V4Mn3Mo [Im-3m, No. 229] / LDA (VWN) / average DOS within approximately ±0.4 eV of the Fermi level: 0.689 states/eV per atom / spin polarization near the Fermi level: -5.19 % / maximum local spin moment: 0.322 μB
CuSn2Sb3 [Cc, No. 9], substitutional Pb impurity at the Sn site (Pb(Sn)) (site 2 of 2), 1 out of 12 / PBEsol / average DOS within approximately ±0.4 eV of the Fermi level: 0.196 states/eV per atom
γ-TiAl / HSE12+SOC / average DOS within approximately ±0.4 eV of the Fermi level: 0.530 states/eV per atom
Y2IrIn [P4/mmm], neutral Y-on-Ir antisite, 32-atom cell / HISS / average DOS within approximately ±0.4 eV of the Fermi level: 0.432 states/eV per atom
Ca6Pd5Ag [Cmmm, No. 65] / HSE06 / average DOS within approximately ±0.4 eV of the Fermi level: 0.282 states/eV per atom
Mn4IrPt3Sn4 [P-43m, No. 215] / r²SCAN / average DOS within approximately ±0.4 eV of the Fermi level: 0.565 states/eV per atom / spin polarization near the Fermi level: -21.34 % / arithmetic mean of the Voigt and Reuss shear moduli: 30.41 GPa / Hill Young's modulus EH: 83.89 GPa / maximum local spin moment: 4.134 μB / mixing energy relative to MnPtSn and MnIrSn in the F-43m structure: 1.019 meV atom⁻¹
BaLaNi2As2 [P-3m1] / PBEsol / average DOS within approximately ±0.4 eV of the Fermi level: 0.665 states/eV per atom
NiCu2Zn3 [P-3m1] / r²SCAN+SOC / average DOS within approximately ±0.4 eV of the Fermi level: 0.337 states/eV per atom
Sn2SiGe3 [Pmm2, No. 25], substitutional Bi impurity at the Ge site (Bi(Ge)) (next to 2 Ge and 2 Si), 1 out of 12 / TM / average DOS within approximately ±0.4 eV of the Fermi level: 0.211 states/eV per atom
Mg2YPd [Cmcm, No. 63], substitutional Pt impurity at the Pd site (Pt(Pd)), 1 out of 6 / PBEsol / average DOS within approximately ±0.4 eV of the Fermi level: 0.565 states/eV per atom
Ba2ZrFeO6 [Fm-3m], La substituting for Ba, 1 in 6 / PBEsol / average DOS within approximately ±0.4 eV of the Fermi level: 0.334 states/eV per atom / spin polarization near the Fermi level: -97.61 % / net spin magnetic moment per cell: 5 μB / maximum local spin moment: 1.418 μB
Pd2PtCu2 [Pm, No. 6] / PBEsol / average DOS within approximately ±0.4 eV of the Fermi level: 0.871 states/eV per atom / mixing energy relative to Pt3Cu2 and Pd3Cu2 in the R-3m structure: -7.134 meV atom⁻¹